First-principles data

Mg7Pd3 [P4/mbm] by r2SCAN meta-GGA => net moment 0.00 μB per atom
Cs3Sn2Br9 [Pnma] by r2SCAN+rVV10 => net moment 0.00 μB per atom
LiSi2P3 [Cc] by r2SCAN meta-GGA => net moment 0.00 μB per atom
CsHS [P4/nmm] by r2SCAN meta-GGA => net moment 0.00 μB per atom
Sc2NS [R-3m] by r2SCAN meta-GGA => net moment 0.00 μB per atom
Ti(SeO3)2 [P21] by DFT (PBEsol) => net moment 0.00 μB per atom
Na2PtI6 [P312] by r2SCAN+rVV10 => net moment 0.00 μB per atom
Ta3CN [P63mc] by r2SCAN meta-GGA => net moment 0.00 μB per atom
Bi2Ge3Te6 [R3m] by r2SCAN+D4 => net moment 0.00 μB per atom
MgIrAl2 [P42/mnm] by r2SCAN meta-GGA => net moment 0.00 μB per atom
CrTi2Te4 [C2/m] by r2SCAN+rVV10 => net moment 0.86 μB per atom
Zn(NO3)2 [R3] by r2SCAN+rVV10 => net moment 0.00 μB per atom
Y2Be3Si6O18 [P6/mcc] by r2SCAN meta-GGA => net moment 0.00 μB per atom
PdAg2S [Cmcm] by r2SCAN meta-GGA => net moment 0.00 μB per atom
lithium tetrahydroberyllate [Fd-3m] by r2SCAN meta-GGA => net moment 0.00 μB per atom
niobium oxytribromide [Ama2] by r2SCAN+rVV10 => net moment 0.00 μB per atom
HgGaSe [P3m1] by r2SCAN meta-GGA => net moment 0.00 μB per atom
sodium tetrafluoroaurate [I4/mcm] by r2SCAN meta-GGA => net moment 0.00 μB per atom
BaTeI [C2/m] by r2SCAN meta-GGA => net moment 0.00 μB per atom
Ag2Ta3TeS6 [Amm2] by r2SCAN meta-GGA => net moment 0.00 μB per atom
Nb3CAs2 [P63/mmc] by r2SCAN meta-GGA => net moment 0.00 μB per atom
Rh3TlInSe2 [R-3m] by r2SCAN meta-GGA => net moment 0.00 μB per atom
RbNaTa2O6 [R3m] by DFT-LDA => net moment 0.00 μB per atom
half-Heusler lithium zinc phosphide by vdW-DF3-opt2 => net moment 0.00 μB per atom
RaB2C2 [I4/mcm] by r2SCAN meta-GGA => net moment 0.00 μB per atom
lead telluride [Pm-3m] by r2SCAN+rVV10 => net moment 0.00 μB per atom
TcAlGe [I4mm] by r2SCAN meta-GGA => net moment 0.00 μB per atom
TiIrSn [F-43m] by r2SCAN meta-GGA => net moment 0.32 μB per atom
NaRh3B2 [P6/mmm] by r2SCAN meta-GGA => net moment 0.00 μB per atom
MgNiN [P-6m2] by r2SCAN meta-GGA => net moment 0.00 μB per atom
CsRbNaPO4 [P21/m] by r2SCAN meta-GGA => net moment 0.00 μB per atom
KNa2H3 [C2/m] by r2SCAN+rVV10 => net moment 0.00 μB per atom